At the DFT-r2SCAN level, MoTiC in R-3m, #166 shows a density ρ of 6.804 g/cm^3, a mean NN distance of 2.104 Å, a lattice parameter a of 3.037 Å, a unit-cell edge length c of 28.56 Å and a ⟨d<sub>NN</sub>⟩ (Mo site, 3-fold coordination) of 2.114 Å.

At the vdW-DF3-opt2 level, BSi2As in I-42d (at 1.5 GPa) (remark: without LO-TO splitting) shows a maximum zone-center phonon frequency (no LO-TO splitting) of 743 cm⁻¹.

According to AM05, Al<sub>2</sub>Se<sub>5</sub> in I4/m, #87 has a formation energy from the elements of -0.5 eV per atom.

According to DFT-HSE06, Ga<sub>6</sub>InP<sub>5</sub>As<sub>2</sub> in R3m, #160 (uniaxial strain ε = -2.25% along [11-20]) has a computed smallest valence-to-conduction band gap at the same k-point of 1.179 eV, a strain energy of 4.671 meV atom⁻¹ and a longitudinal stress in uniaxial tension (+) or compression (−) of -3.079 GPa.

At the PET-OMat-S+D3(BJ) (machine-learned potential) level, Al<sub>2</sub>InScN<sub>4</sub> in R-3m, #166 shows an elastic stiffness constant C<sub>44</sub> of 131.8 GPa, a Poisson's ratio (Hill) of 0.219, a polycrystalline longitudinal elastic wave velocity v<sub>l</sub> of 8.539 km/s, a v<sub>t</sub> (polycrystal) of 5.121 km/s and a θ<sub>D</sub>^el of 781.0 K.

According to DFT-PBEsol, Na<sub>2</sub>HOCl in P2<sub>1</sub>/m, #11 has a cell volume per atom of 15 Å3/atom.

At the MS-B86bl level, Sc3Pt2 in P-3m1 shows an electronic density of states near the Fermi level (within about 0.2 eV) of 0.516 states/eV per atom.

According to optB86b-vdW, ThCdBr<sub>6</sub> in C2/m, #12 (remark: doubtful: it includes the strain energy of another functional's geometry) has a formation energy from the elements of -1.6 eV per atom.

According to DFT-HSE06, Sn<sub>4</sub>EuCa in P2/m, #10 has a cell volume per atom of 31 Å3/atom.

According to mBEEF, Zn<sub>4</sub>Pt<sub>2</sub>Ba in I4/mmm, #139 has an electronic density of states near the Fermi level (within about 0.2 eV) of 0.380 states/eV per atom.

According to DFT-r2SCAN, BaAs<sub>2</sub>B<sub>2</sub>O<sub>7</sub> in R32, #155 has a computed band gap E<sub>g</sub> of 4.3 eV.

At the MS2 level, ZnCu<sub>2</sub>I<sub>4</sub> in I-42m, #121 shows a direction-averaged hole mass m<sub>h</sub> (harmonic mean) of 0.729 mₑ.

According to DFT-HSE06, Al<sub>3</sub>GaP<sub>2</sub>Sb<sub>2</sub> in R3m, #160 has a cell volume per atom of 25 Å3/atom.

According to DFT-r2SCAN, Lu<sub>2</sub>BaO<sub>4</sub> in Fd-3m, #227 has a formation energy from the elements of -3.5 eV per atom.

At the SevenNet-0 (machine-learned potential) level, monoclinic CaGe<sub>2</sub>O<sub>5</sub> (+2% biaxial strain in (001), no Poisson relaxation) shows a strain energy of 8.170 meV atom⁻¹ and an average in-plane stress (tensile positive) of 5.298 GPa.

According to SevenNet-l3i5 (machine-learned potential), 2H-silicon carbide (uniaxial strain ε = -1.2% along [1-100]) has a strain energy of 1.540 meV atom⁻¹ and a longitudinal stress in uniaxial tension (+) or compression (−) of -3.908 GPa.

According to DFT-PBEsol, SnBaN<sub>2</sub> in I-42d, #122 has a bulk elastic modulus of 87 GPa.

According to DFT-PBEsol, Rb2InBiI6 in R-3 (remark: without LO-TO splitting) has a maximum zone-center phonon frequency (no LO-TO splitting) of 109 cm⁻¹.

According to evGW0@r2SCAN, NaH<sub>2</sub>N in P2<sub>1</sub>/m, #11 has a computed smallest valence-to-conduction band gap at the same k-point of 5.073 eV.

According to DFT-r2SCAN, AlGa<sub>4</sub>P<sub>4</sub>Sb in Imm2, #44 (-3% biaxial strain in (001), no Poisson relaxation) has a computed band gap E<sub>g</sub> of 0.7 eV.

Measurements on In2Ge2O7 (C2/m) find a band gap of 4.43 eV. At the MN12-SX level, indium germanate in Fd-3m, #227 shows a computed band gap E<sub>g</sub> of 2.2 eV.

According to DFT-r2SCAN, B<sub>2</sub>NP in P-4m2, #115 ((001) in-plane biaxial strain of -1%) has a strain energy of 3.001 meV atom⁻¹ and an average in-plane stress (tensile positive) of -5.314 GPa.

Measurements on unstrained InLa3O (perovskite, Pm-3m) find a band gap of 0 eV (a metal, no gap). At the DFT-HSE06 level, inverse perovskite InLa<sub>3</sub>O (uniaxial strain ε = +2.25% along [110]) shows a computed band gap E<sub>g</sub> of 0.0 eV.

According to vdW-DF2, Ag<sub>2</sub>MgSiS<sub>4</sub> in I-42m, #121 has a formation energy from the elements of -0.8 eV per atom.